First-principles data

DFT (r2SCAN) gives CaPbCdO2Cl2 in Cm (remark: doubtful) a m_h* (harmonic average over directions) of 1.107 mₑ.
SCAN+rVV10 predicts that Cs4KClI4 in Immm has a m_h* (harmonic average over directions) of 2.012 mₑ.
LAK predicts that Sr2MgSe3 in Immm has a m_h* (harmonic average over directions) of 0.528 mₑ and a 50th-percentile optical transition energy of 6.516 eV.
DFT (r2SCAN) gives Sc3In2AlN6 in P2/m a m_h* (harmonic average over directions) of 0.341 mₑ, a Hill shear modulus of 139.3 GPa, a polycrystalline Young's modulus (Hill) of 341.4 GPa, an isotropic Poisson ratio (VRH) of 0.225 and an isotropic aggregate V_P of 8.237 km s⁻¹.
TASK predicts that AlInGaBSbAs3 in Pm has a m_h* (harmonic average over directions) of 0.183 mₑ.
r2SCAN+D3(BJ) gives NiCuC4N4 in Cmcm (remark: doubtful) a m_h* (harmonic average over directions) of 3.201 mₑ.
DFT (PBEsol) predicts that Ba2CaB2Se4S2 in P-1 has a m_h* (harmonic average over directions) of 0.580 mₑ, a Hill shear modulus of 15.18 GPa, a polycrystalline Young's modulus (Hill) of 40.31 GPa, a maximum phonon frequency at Γ (simulation cell) of 825.5 cm-1, a mixing energy relative to Ba2CaB2S6 and Ba2CaB2Se6 in the C2/m structure of 0.650 meV atom⁻¹ and an isotropic Poisson ratio (VRH) of 0.328.
DFT-LDA predicts that NaLaHfSnO6 in R3 (remark: doubtful) has a m_h* (harmonic average over directions) of 2.675 mₑ.